{"formula": "Cu2O(100) with 5.6 bridging OH per nm² (a model of copper's native oxide)", "case": "reaction C5H7O2* + H2O → Hacac + OH* at a full inhibitor layer of acetylacetone (enol) (bound by Hacac + OH* → C5H7O2* + H2O; 2.8 per nm²), 1.43 nm² cell", "xc": "r2SCAN+rVV10", "O-Cu distance of the bond formed in the reaction, in the product geometry [Å]": 1.85}